First-principles data

[MS-B86bl] TiFe3 (Pm-3m) (remark: doubtful): near-Fermi-level density of states (DOS, window half-width ≈ 0.2 eV) = 1.083 states/eV per atom, average electron speed at the Fermi level = 1.798 10⁵ m/s, spin polarisation in the vicinity of the Fermi level = -92.68 %, largest local magnetic moment (spin contribution) = 2.260 μB
[GGA-PBEsol] Mg2CdZnTe4 (C2, monoclinic): formation enthalpy = -0.6 eV per atom
[r²SCAN] ZrPdSi (Pnma): Voigt–Reuss–Hill shear modulus = 97.74 GPa, E_Hill = 246.5 GPa, Poisson's ratio (Voigt–Reuss–Hill average) = 0.261, longitudinal sound velocity vl (polycrystalline) = 6.302 km/s, S-wave velocity of the polycrystalline material = 3.585 km/s, Debye temperature from elastic constants = 466.7 K
[HSE12s] Pt2Pb3 (P-3m1, trigonal): min. optical phonon freq. at Γ (imag. as negative) = 45.92 1/cm
[GGA-PBEsol] V3Al2C2N3 (R3m, rhombohedral), (10-10) biaxial strain, ε = -1%: computed bandgap = 0.0 eV
[GGA-PBEsol] CrCo2NiN (P4/mmm, tetragonal): net magnetic moment μ = 0.8 Bohr magnetons per atom
[r²SCAN] Hf3GeO (Cmcm, orthorhombic), -2.4% strain applied along the [100] axis: energy relative to the unstrained structure = 5.263 meV atom⁻¹, axial stress under uniaxial loading (tensile positive) = -4.248 GPa
[r²SCAN] Cu2InAlS2Se2 (P1, triclinic), pressure: 6 GPa: hole conductivity effective mass (directional harmonic mean) = 0.487 m0
[r²SCAN] MgMnCu4Al2 (P4/mmm, tetragonal) (remark: not the ground state): reflectance (589 nm) = 64.15 %, real part of the complex refractive index at 589 nm = 2.231, extinction coefficient at 589 nm = 3.802, real part of the complex refractive index at 193 nm = 1.021, extinction coefficient at 193 nm = 2.030
[MACE-MPA-0 (machine-learned potential)] TaNb2Cr4Mo (Pmmm, orthorhombic): mean atomic volume = 15 A^3/atom
[SCAN+rVV10] Ga3AlTeSe3 (P3m1, trigonal), (0001) biaxial strain, ε = +0.5%: computed bandgap = 0.8 eV
[r²SCAN] Cu2NiSn3 (Cmmm): density = 8.218 g/cm3, mean nearest-neighbour (NN) spacing = 2.636 Å, cell parameter a = 5.235 Å, unit-cell parameter b = 9.487 Å, unit cell dimension c = 4.409 Å, average of the 10 shortest interatomic distances from the Cu site = 2.689 Å